DFT results

amorphous InGaZnO_x (In/Ga/Zn molar ratio 2/1/2), In atom (bonded to 5 O at 2.07 to 2.23 Å) (the lower in coupling of 2 such), defect-free, melt-quenched sample 5 | LAK on r2SCAN geometries (remark: such values missed their lab check, which had only other elements; a learned potential made the glass) | quadrupole coupling C_Q of ¹¹⁵In: -204 MHz
In-Ga-O in the amorphous phase (In:Ga at. ratio 3:1), In atom (bonded to 5 O; 3.48 Å from the defect) at interstitial H (charge -1; as H on metal; nearest metals In at 1.8 Å, In at 2.1 Å, In at 2.8 Å, In at 2.9 Å and In at 3.5 Å) | r2SCAN meta-GGA (remark: such values missed their lab check, which had only other elements; a learned potential made the glass; usually not the lowest form at this charge) | quadrupole coupling C_Q of ¹¹⁵In: 264 MHz | field-gradient asymmetry η: 0.06
In-Zn-O in the amorphous phase (In:Zn at. ratio 2:1), In atom (bonded to 6 O at 2.13 to 2.27 Å), defect-free, melt-quenched sample 7 | LAK on r2SCAN geometries (remark: such values missed their lab check, which had only other elements; a learned potential made the glass) | quadrupole coupling C_Q of ¹¹⁵In: 154 MHz
In-Ga-O in the amorphous phase (In:Ga at. ratio 1:1), In atom (bonded to 6 O at 2.09 to 2.28 Å), defect-free, melt-quenched sample 5 | LAK on r2SCAN geometries (remark: such values missed their lab check, which had only other elements; a learned potential made the glass) | quadrupole coupling C_Q of ¹¹⁵In: -119 MHz
amorphous InGaZnO_x (In/Ga/Zn molar ratio 4/1/1), In atom (bonded to 6 O; 3.60 Å from the defect) at an O vacancy holding one H (charge -1; as H on metal; the missing O was bonded to 3 In; nearest metals In at 1.4 Å, In at 2.2 Å, In at 2.6 Å, In at 3.6 Å and Ga at 3.8 Å) | HSE06 on r2SCAN geometries (remark: such values missed their lab check, which had only other elements; a learned potential made the glass; metals trap two of the electrons, and in HSE06 such forms are almost never as stable as charge +1; includes a lasting rearrangement of the glass) | quadrupole coupling C_Q of ¹¹⁵In: 207 MHz
In-Zn-O in the amorphous phase (In:Zn at. ratio 1:1), In atom (bonded to 6 O; 3.70 Å from the defect) at an O vacancy holding two H (charge 0; as two H on metals; the missing O was bonded to 2 In and 2 Zn; nearest metals Zn at 2.0 Å, In at 2.1 Å, Zn at 2.5 Å, In at 2.7 Å and In at 3.4 Å) | HSE06 on r2SCAN geometries (remark: such values missed their lab check, which had only other elements; a learned potential made the glass; the structure isn't a minimum in HSE06) | quadrupole coupling C_Q of ¹¹⁵In: 167 MHz
amorphous InGaZnO_x (In/Ga/Zn molar ratio 3/1/2), In atom (bonded to 6 O; 3.12 Å from the defect) at an O vacancy with one H 3.6 Å away (charge -1; as H on metal; the missing O was bonded to 3 In and 1 Ga; the metals nearest to the vacant site are Zn at 1.5 Å, Ga at 1.6 Å, In at 2.5 Å, Zn at 2.8 Å and Zn at 3.5 Å) | HSE06 on r2SCAN geometries (remark: such values missed their lab check, which had only other elements; a learned potential made the glass; it may ionize in a larger cell; metals trap two of the electrons, and in HSE06 such forms are almost never as stable as charge +1) | quadrupole coupling C_Q of ¹¹⁵In: 134 MHz
In-Ga-O in the amorphous phase (In:Ga at. ratio 1:2), In atom (bonded to 6 O at 2.10 to 2.39 Å), defect-free, melt-quenched sample 7 | r2SCAN with semicore states (remark: such values missed their lab check, which had only other elements; a learned potential made the glass) | quadrupole coupling C_Q of ¹¹⁵In: 161 MHz
amorphous In-Ga-Zn oxide (In:Ga:Zn = 1:4:1), In atom (bonded to 6 O; 3.72 Å from the defect) at an O vacancy holding one H (charge -1; as H on metal; the missing O was bonded to 1 In, 2 Ga and 1 Zn; nearest metals Zn at 2.1 Å, In at 2.2 Å, Ga at 2.2 Å, Ga at 2.8 Å and Zn at 3.1 Å) | HSE06 on r2SCAN geometries (remark: such values missed their lab check, which had only other elements; a learned potential made the glass; it may ionize in a larger cell; metals trap two of the electrons, and in HSE06 such forms are almost never as stable as charge +1) | quadrupole coupling C_Q of ¹¹⁵In: -46 MHz
amorphous InGaZnO_x (In/Ga/Zn molar ratio 10/1/1), In atom (bonded to 5 O; 3.82 Å from the defect) at an O vacancy holding one H (charge +1; as H on metal; the missing O was bonded to 2 In and 1 Ga; nearest metals Ga at 2.0 Å, In at 2.3 Å, In at 2.7 Å, Zn at 3.7 Å and Ga at 3.8 Å) | LAK on r2SCAN geometries (remark: such values missed their lab check, which had only other elements; a learned potential made the glass) | quadrupole coupling C_Q of ¹¹⁵In: 235 MHz
amorphous InGaZnO_x (In/Ga/Zn molar ratio 3/1/1), In atom (bonded to 6 O; 3.80 Å from the defect) at interstitial H (charge -1; as a hydroxyl; nearest metals Zn at 2.5 Å, Ga at 2.7 Å, In at 2.7 Å, Zn at 2.7 Å and In at 2.9 Å) | r2SCAN meta-GGA (remark: such values missed their lab check, which had only other elements; a learned potential made the glass; it may ionize in a larger cell; metals trap two of the electrons, and in HSE06 such forms are almost never as stable as charge +1) | quadrupole coupling C_Q of ¹¹⁵In: -299 MHz | field-gradient asymmetry η: 0.74
amorphous InGaZnO_x (In/Ga/Zn molar ratio 4/2/3), In atom (bonded to 6 O; 3.64 Å from the defect) at an O vacancy holding one H (charge -1; as H on metal; the missing O was bonded to 3 In and 1 Zn; nearest metals In at 2.0 Å, In at 2.0 Å, Zn at 2.3 Å, In at 2.7 Å and Zn at 3.2 Å) | LAK on r2SCAN geometries (remark: such values missed their lab check, which had only other elements; a learned potential made the glass; it may ionize in a larger cell; metals trap two of the electrons, and in HSE06 such forms are almost never as stable as charge +1) | quadrupole coupling C_Q of ¹¹⁵In: 210 MHz
amorphous InGaZnO_x (In/Ga/Zn molar ratio 2/3/1), In atom (bonded to 6 O; 3.92 Å from the defect) at an O vacancy with one H 2.9 Å away (charge -1; as H on metal; the missing O was bonded to 2 In and 2 Ga; the metals nearest to the vacant site are Zn at 0.9 Å, In at 2.2 Å, In at 2.4 Å, Ga at 2.6 Å and Zn at 3.4 Å) | r2SCAN meta-GGA (remark: such values missed their lab check, which had only other elements; a learned potential made the glass; metals trap two of the electrons, and in HSE06 such forms are almost never as stable as charge +1) | quadrupole coupling C_Q of ¹¹⁵In: -135 MHz | field-gradient asymmetry η: 0.62
amorphous InGaZnO_x (In/Ga/Zn molar ratio 5/1/6), In atom (bonded to 6 O; 3.80 Å from the defect) at an O vacancy with one H 2.4 Å away (charge -1; as H on metal; the missing O was bonded to 1 In and 2 Zn; the metals nearest to the vacant site are Zn at 1.5 Å, Zn at 1.6 Å, In at 2.4 Å, Zn at 2.8 Å and Zn at 2.9 Å) | LAK on r2SCAN geometries (remark: such values missed their lab check, which had only other elements; a learned potential made the glass; it may ionize in a larger cell; metals trap two of the electrons, and in HSE06 such forms are almost never as stable as charge +1) | quadrupole coupling C_Q of ¹¹⁵In: 132 MHz
amorphous form of In2O3, In atom (bonded to 5 O at 2.05 to 2.28 Å) (the lower in coupling of 2 such), defect-free, melt-quenched sample 5 | r2SCAN with semicore states (remark: such values missed their lab check, which had only other elements; a learned potential made the glass) | quadrupole coupling C_Q of ¹¹⁵In: -161 MHz
amorphous In-Zn oxide (In:Zn = 5:1), In atom (bonded to 5 O at 2.03 to 2.39 Å), defect-free, quenched sample 5 | r2SCAN with semicore states (remark: such values missed their lab check, which had only other elements; a learned potential made the glass; the sign means little, as η is near 1) | quadrupole coupling C_Q of ¹¹⁵In: -343 MHz